First-principles data

An In atom (bonded to 5 O; 3.05 Å from the defect) at interstitial H (charge -1; as a hydroxyl; nearest metals In at 2.6 Å, In at 2.8 Å, In at 2.8 Å, In at 2.8 Å and In at 2.8 Å) in amorphous ternary oxide containing indium and zinc in a mole ratio of 5 to 1 was studied in LAK on r2SCAN geometries (remark: such values missed their lab check, which had only other elements; a learned potential made the glass; it may ionize in a larger cell; metals trap two of the electrons, and in HSE06 such forms are almost never as stable as charge +1; includes a lasting rearrangement of the glass), where its quadrupole coupling C_Q of ¹¹⁵In equals 215 MHz.

Within LAK on r2SCAN geometries, an In atom (bonded to 5 O; 2.91 Å from the defect) at interstitial H (charge +1; as a hydroxyl; nearest metals In at 2.7 Å, In at 2.8 Å, Zn at 2.8 Å, In at 2.9 Å and In at 3.1 Å) in amorphous ternary oxide containing indium and zinc in a mole ratio of 2 to 1 (remark: such values missed their lab check, which had only other elements; a learned potential made the glass) is found to have a quadrupole coupling C_Q of ¹¹⁵In of 192 MHz.